Calculated properties

CsOH in #36 by DFT-PBE -> cell length b 11.758 Å, unit-cell edge length c 4.551 Å